Calculated properties

bare TiN(100) vs. amorphous SiO2 (4.1 OH nm⁻²), initial uptake of (cyclopentadienyl)tris(dimethylamido)hafnium with no inhibitor, precursor partial pressure 10 Pa | transition-state theory on r2SCAN+rVV10 (no better than guessing on published processes) (remark: this method missed its lab check on sticking probabilities; first steps on ideal surfaces, not a film's selectivity; one patch of a glass that a learned potential made; the slab has a lower form; this approach missed its lab check on selectivity; uptake on TiN(100) may be too high) | log10 of the uptake rate on TiN(100) over that on SiO2 at 150 °C: 0.0